Simulation summary

[r2SCAN+U] Ba3Cr2MoO9 (10-12) (P6_3/mmc, hexagonal), half a layer of Ba termination above BaO2: surface energy σ = 1.28 J m-2
[r²SCAN] Y4RhIr2 (R-3m), (0001) surface, ending in Y over Ir: surface energy σ = 0.95 J m-2
[r²SCAN] Sr3Au2 (10-10) (R-3, rhombohedral), Sr2Au termination above Au: surface energy σ = 0.52 J m-2
[r²SCAN] Cr5B3 (101) (I4/mcm, tetragonal), half a layer of B termination above Cr, B and Cr: surface energy σ = 3.79 J m-2
[r2SCAN+rVV10] Sn4Se3S2 (101) (C2/m, monoclinic), Sn4Se3S2 termination above Sn4Se3S2: surface energy σ = 0.33 J m-2
[r2SCAN+U] α-FeSO4 (110) (Cmcm, orthorhombic), half a layer of Fe termination above O: surface energy σ = 0.74 J m-2
[r2SCAN+U] SnVO(PO4) (P-1), (001) surface, ending in SnO over O: surface energy σ = 0.67 J m-2
[r2SCAN+U] KCrV2O7 (P2/c), (100) surface, ending in half a plane of K over O: surface energy σ = 0.28 J m-2
[r²SCAN] SmMnSi2 (010) (Cmcm, orthorhombic), Si termination above Sm: surface energy σ = 1.47 J m-2
[r²SCAN] BaBiBS4 (100) (C2/m, monoclinic), S termination above Bi: surface energy σ = 0.14 J m-2
[r²SCAN] SrYCuSe2S (011) (Cmcm, orthorhombic), Cu termination above Se: surface energy σ = 0.52 J m-2
[r²SCAN] Y2Ir3Al (10-11) (R-3m, rhombohedral), half a layer of Ir termination above Y: surface energy σ = 1.90 J m-2
[r²SCAN] La2RhAl4Ge2 (I4/mmm), (001) surface, ending in La over Ge: surface energy σ = 0.61 J m-2
[r2SCAN+rVV10] Ni(O2)2F2 (010) (Pca2_1, orthorhombic), half a layer of O termination above O, F, Ni, O, OF, OF, O, Ni, F, O, 2 O and O: surface energy σ = 0.09 J m-2
[r²SCAN] CrO2 (Pnma), (101) surface, ending in O over O and CrO: surface energy σ = 0.78 J m-2
[r²SCAN] half-Heusler TiNiSn (100), half a layer of Ni termination above TiSn: surface energy σ = 2.04 J m-2
[r2SCAN+rVV10] Ba3Hf2S7 (I4/mmm), (001) surface, ending in S over Ba: surface energy σ = 0.47 J m-2
[r²SCAN] PtHg2 (111) (P4/mmm, tetragonal), PtHg2 termination above PtHg2: surface energy σ = 0.71 J m-2
[r²SCAN] Sr2CaTeO6 (P21/c), (10-1) surface, ending in O over O and O: surface energy σ = 1.44 J m-2
[r²SCAN] YB4 (221) (P4/mbm, tetragonal), half a layer of B termination above Y: surface energy σ = 2.06 J m-2
[r²SCAN] Zr2Te (101) (Pnma, orthorhombic), Zr termination above Zr, Zr, 2 Te and Zr: surface energy σ = 1.25 J m-2
[r2SCAN+rVV10] BaSn2S5 (001) (Pccn, orthorhombic), Ba termination above 3 S: surface energy σ = 0.39 J m-2
[r²SCAN] Li2AgPb (110) (F-43m, cubic), Li2AgPb termination above Li2AgPb: surface energy σ = 0.65 J m-2
[r²SCAN] Cr2ZrTaO8 (100) (Cmmm, orthorhombic), 2 O termination above Cr2ZrTaO4: surface energy σ = 1.16 J m-2
[r²SCAN] delta-Y2S3 (P21/m), (10-2) surface, ending in S over S and 2 S: surface energy σ = 0.48 J m-2
[r²SCAN] LaScF6 (110) (Fm-3m, cubic), 2 F termination above LaScF2: surface energy σ = 0.98 J m-2
[r²SCAN] MgRh3Al2 (100) (P4/mmm, tetragonal), half a layer of MgAl2 termination above 3 Rh: surface energy σ = 2.49 J m-2
[r²SCAN] Dion–Jacobson CsBiNb2O7 (210), O termination above O, O, Nb and CsBiO: surface energy σ = 0.68 J m-2
[r²SCAN] MAB phase Mn2AlB2 (110), half a layer of Al termination above B: surface energy σ = 2.91 J m-2
[r²SCAN] Ir2B3 (P63/mmc), (0001) surface, ending in half a plane of B over Ir: surface energy σ = 2.29 J m-2
[r2SCAN+rVV10] Sb2S3 (20-1) (C2/m, monoclinic), SbS termination above SbS and S: surface energy σ = 0.21 J m-2
[r²SCAN] low-temperature phase MnBi (11-22) (P6_3/mmc, hexagonal), half a layer of Mn termination above Bi: surface energy σ = 0.60 J m-2